First-principles data

rhombohedral PdRu3Y2 in R-3m, No. 166
functional: r²SCAN
modulus of rigidity: 55.8 GPa
elastic modulus: 150 GPa
Poisson ratio (ν): 0.35
ρ: 9.10 g/cm³
modulus of hydrostatic compression: 164 GPa
Ranganathan–Ostoja-Starzewski anisotropy index: 0.72

hexagonal PdCa2Ge3 in P6/mmm, No. 191
functional: r²SCAN
modulus of rigidity: 42.1 GPa
elastic modulus: 104 GPa
Poisson ratio (ν): 0.24
ρ: 5.12 g/cm³
modulus of hydrostatic compression: 60.7 GPa
Ranganathan–Ostoja-Starzewski anisotropy index: 0.79

tetragonal Ga3Ir4MgLa2 in P-4m2, No. 115
functional: r²SCAN
modulus of rigidity: 37.7 GPa
elastic modulus: 103 GPa
Poisson ratio (ν): 0.37
ρ: 11.1 g/cm³
modulus of hydrostatic compression: 131 GPa
Ranganathan–Ostoja-Starzewski anisotropy index: 0.28

orthorhombic K2[B(OH)3](C2O4) in Pnma, No. 62
functional: r2SCAN+rVV10
modulus of rigidity: 9.1 GPa
elastic modulus: 25.1 GPa
Poisson ratio (ν): 0.38
ρ: 2.16 g/cm³
modulus of hydrostatic compression: 26.8 GPa
Ranganathan–Ostoja-Starzewski anisotropy index: 20

Mg2PtSn2 in C2/m
functional: r²SCAN
modulus of rigidity: 15.2 GPa
elastic modulus: 41.9 GPa
Poisson ratio (ν): 0.38
ρ: 7.26 g/cm³
modulus of hydrostatic compression: 55.8 GPa
Ranganathan–Ostoja-Starzewski anisotropy index: 5.5

rhombohedral GdCaO2 in R-3m, No. 166
functional: r²SCAN
modulus of rigidity: 81.8 GPa
elastic modulus: 204 GPa
Poisson ratio (ν): 0.25
ρ: 6.75 g/cm³
modulus of hydrostatic compression: 135 GPa
Ranganathan–Ostoja-Starzewski anisotropy index: 0.33

FeVMoO7 in P-1
functional: r2SCAN+U
modulus of rigidity: 25.1 GPa
elastic modulus: 68.0 GPa
Poisson ratio (ν): 0.35
ρ: 3.63 g/cm³
modulus of hydrostatic compression: 68.5 GPa
Ranganathan–Ostoja-Starzewski anisotropy index: 2.2

monoclinic CuCr3P4O16 in Pm, No. 6
functional: r2SCAN+U
modulus of rigidity: 66.2 GPa
elastic modulus: 157 GPa
Poisson ratio (ν): 0.19
ρ: 3.89 g/cm³
modulus of hydrostatic compression: 83.8 GPa
Ranganathan–Ostoja-Starzewski anisotropy index: 0.09

monoclinic Ta5MgC6 in C2/m, No. 12
functional: r²SCAN
modulus of rigidity: 223 GPa
elastic modulus: 536 GPa
Poisson ratio (ν): 0.20
ρ: 12.5 g/cm³
modulus of hydrostatic compression: 300 GPa
Ranganathan–Ostoja-Starzewski anisotropy index: 0.08

MoNi5 in P-62m
functional: r²SCAN
modulus of rigidity: 78.8 GPa
elastic modulus: 213 GPa
Poisson ratio (ν): 0.35
ρ: 9.64 g/cm³
modulus of hydrostatic compression: 241 GPa
Ranganathan–Ostoja-Starzewski anisotropy index: 0.31

hexagonal WTi2B6 in P6/mmm, No. 191
functional: r²SCAN
modulus of rigidity: 247 GPa
elastic modulus: 577 GPa
Poisson ratio (ν): 0.17
ρ: 7.46 g/cm³
modulus of hydrostatic compression: 290 GPa
Ranganathan–Ostoja-Starzewski anisotropy index: 0.14

MnCo2PtN in P4/mmm
functional: r²SCAN
modulus of rigidity: 99.9 GPa
elastic modulus: 259 GPa
Poisson ratio (ν): 0.29
ρ: 11.2 g/cm³
modulus of hydrostatic compression: 209 GPa
Ranganathan–Ostoja-Starzewski anisotropy index: 0.10

Ag2Zn(CO3)2 in R-3
functional: r²SCAN
modulus of rigidity: 20.3 GPa
elastic modulus: 56.9 GPa
Poisson ratio (ν): 0.40
ρ: 5.46 g/cm³
modulus of hydrostatic compression: 94.5 GPa
Ranganathan–Ostoja-Starzewski anisotropy index: 3.9

Y2MnCrO6 in P21/c
functional: r2SCAN+U
modulus of rigidity: 90.6 GPa
elastic modulus: 235 GPa
Poisson ratio (ν): 0.30
ρ: 5.68 g/cm³
modulus of hydrostatic compression: 193 GPa
Ranganathan–Ostoja-Starzewski anisotropy index: 0.14

YbOs2Al10 in Cmcm
functional: r²SCAN
modulus of rigidity: 77.7 GPa
elastic modulus: 194 GPa
Poisson ratio (ν): 0.24
ρ: 6.52 g/cm³
modulus of hydrostatic compression: 126 GPa
Ranganathan–Ostoja-Starzewski anisotropy index: 0.15

tetragonal Sn2GaIn in P4/mmm, No. 123
functional: r²SCAN
modulus of rigidity: 8.0 GPa
elastic modulus: 22.6 GPa
Poisson ratio (ν): 0.42
ρ: 7.06 g/cm³
modulus of hydrostatic compression: 47.7 GPa
Ranganathan–Ostoja-Starzewski anisotropy index: 1.3

orthorhombic CuNiMg4La2 in Amm2, No. 38
functional: r²SCAN
modulus of rigidity: 26.8 GPa
elastic modulus: 68.2 GPa
Poisson ratio (ν): 0.28
ρ: 4.52 g/cm³
modulus of hydrostatic compression: 50.5 GPa
Ranganathan–Ostoja-Starzewski anisotropy index: 1.1

lithium tungsten oxide-IV
functional: r²SCAN
modulus of rigidity: 31.1 GPa
elastic modulus: 82.5 GPa
Poisson ratio (ν): 0.33
ρ: 6.04 g/cm³
modulus of hydrostatic compression: 78.7 GPa
Ranganathan–Ostoja-Starzewski anisotropy index: 3.0

PdAu2Al6 in Immm
functional: r²SCAN
modulus of rigidity: 42.0 GPa
elastic modulus: 113 GPa
Poisson ratio (ν): 0.34
ρ: 6.86 g/cm³
modulus of hydrostatic compression: 118 GPa
Ranganathan–Ostoja-Starzewski anisotropy index: 0.29

orthorhombic AlCu in Pnma, No. 62
functional: r²SCAN
modulus of rigidity: 63.5 GPa
elastic modulus: 163 GPa
Poisson ratio (ν): 0.28
ρ: 5.65 g/cm³
modulus of hydrostatic compression: 119 GPa
Ranganathan–Ostoja-Starzewski anisotropy index: 0.87
experimental value: AlCu (body-centred orthorhombic): Young's modulus = 138 GPa; AlCu (η, C2/m): density = 5.31 g/cm³

orthorhombic MnCa4N4 in Pnma, No. 62
functional: r²SCAN
modulus of rigidity: 40.7 GPa
elastic modulus: 102 GPa
Poisson ratio (ν): 0.26
ρ: 3.08 g/cm³
modulus of hydrostatic compression: 67.1 GPa
Ranganathan–Ostoja-Starzewski anisotropy index: 0.57

AgOF in P-1
functional: r²SCAN
modulus of rigidity: 5.3 GPa
elastic modulus: 14.9 GPa
Poisson ratio (ν): 0.42
ρ: 5.28 g/cm³
modulus of hydrostatic compression: 16.4 GPa
Ranganathan–Ostoja-Starzewski anisotropy index: 10

tetragonal ZrMg4Sc5 in P4/mmm, No. 123
functional: r²SCAN
modulus of rigidity: 26.3 GPa
elastic modulus: 67.9 GPa
Poisson ratio (ν): 0.29
ρ: 2.93 g/cm³
modulus of hydrostatic compression: 53.9 GPa
Ranganathan–Ostoja-Starzewski anisotropy index: 9.2

Ni6SnSi in P4/mmm
functional: r²SCAN
modulus of rigidity: 94.3 GPa
elastic modulus: 246 GPa
Poisson ratio (ν): 0.30
ρ: 9.03 g/cm³
modulus of hydrostatic compression: 208 GPa
Ranganathan–Ostoja-Starzewski anisotropy index: 0.43